{"compound": "Sc2CuAgSe4", "space_group": "Cm", "method": "DFT (PBEsol)", "computed E_gap [eV]": 0.7}